First-principles data

compound & symmetry & case & method & remark & conduction-band effective mass [m_e] & measured \\
\hline
SrB2S4 & R-3 & +1% biaxial strain in the (0001) plane & r2SCAN meta-GGA & - & 1.37 & - \\
wurtzite cadmium(II) sulfide & - & uniaxial strain ε = +0.5% along [1$\bar{1}$00] & DFT (PBEsol) & - & 0.12 & unstrained CdS (P63mc): electron mass 0.21 m_e (average weighted mass) \\
O1-nickel(IV) oxide & No. 164 & uniaxially strained by +1.6% along [1$\bar{1}$00], zero transverse strain & r²SCAN+rVV10 & doubtful & 0.77 & - \\
Pb$_4$Cs$_4$I$_3$Cl$_9$ & No. 6 & (100) plane strained biaxially by +2% & HSE06 hybrid DFT & - & 0.84 & - \\
AsS & C2/c & at 3 GPa & rMS-RPBEl & doubtful & 0.68 & - \\
Zn$_2$PbCs$_2$S$_4$ & No. 12 & (001) plane strained biaxially by +1.6% & DFT (PBEsol) & - & 0.47 & - \\
C2N2O2Se & Pnma & at 1 GPa & HSE06+D3(BJ) & - & 2.02 & - \\
LaY2Lu3O9 & Cm & - & DFT (PBEsol) & - & 1.01 & - \\
RhLiSe$_2$ & No. 164 & at a pressure of 4 GPa & DFT (PBEsol) & doubtful: the gap is so narrow that the bands may be inverted & 0.55 & - \\
Ga$_7$N$_2$P$_5$ & No. 119 & uniaxial strain ε = +0.75% along [001] & r2SCAN meta-GGA & - & 0.12 & - \\
C$_7$H$_5$P & No. 7 & - & HSE06+D3 & - & 2.21 & - \\
Mg2Zn5S7 & R3m & - & HISS & - & 0.23 & - \\
Al$_3$InAs$_2$P$_2$ & No. 156 & uniaxially strained by -1.5% along [11$\bar{2}$0], zero transverse strain & OFR2 & - & 0.37 & - \\
Sr$_9$Te$_2$SeC$_9$ & No. 189 & - & SCAN+rVV10 & - & 1.21 & - \\
C$_2$N$_2$S$_2$Se & No. 62 & - & r²SCAN+D4 & - & 0.79 & - \\
YGaF6 & Fm-3m & - & r2SCAN meta-GGA & - & 0.61 & - \\